## the reaction RhCl* → Rh* + Cl* on Rh(211) precovered with 23.4 Si per nm², 1.07 nm² cell
rev-vdW-DF2 results
remark: this method missed its lab check on clean surfaces' barriers; the layer has a lower arrangement that the search missed; the surface itself rearranges; the layer rearranges into a lower form than its reference; only an estimate, as no saddle converged; a reactant or product has no intact minimum; the top lies below the separated reactants or products
ΔΔE_TS (covered − clean, each vs. gas phase): -2.02 eV

## 4H-SiC [P63mc], B on Si's site next to interstitial C, 4H polytype, charge -1, on the Si site with 4 C at 1.88 to 1.89 Å, atom: C with 1 B at 1.48 Å and 2 C at 1.60 Å, part of the defect
PBEsol ΔSCF on r2SCAN geometries results
remark: such values missed their lab check
ΔEB(C 1s) relative to the perfect-crystal C site average: -0.53 eV

## an isolated pair of neutral Tc and Ir atoms, lowest electronic state found, relative to the separate atoms
scalar-relativistic ωB97M-V results
remark: not checked against measurements
pair potential V(r) at r = 0.35 Å: 10995.5 eV
pair potential V(r) at r = 0.4 Å: 7540.5 eV
pair potential V(r) at r = 0.45 Å: 5241.2 eV
pair potential V(r) at r = 0.5 Å: 3708.5 eV
pair potential V(r) at r = 0.6 Å: 2001.9 eV
pair potential V(r) at r = 0.7 Å: 1151.4 eV

## gas-phase reaction Te(nPr)2 → Te(nPr) + nPr
ωB97M(2)//PBE0-D3(BJ) results
bond dissociation enthalpy (BDE) at 298 K: 225.4 kJ mol⁻¹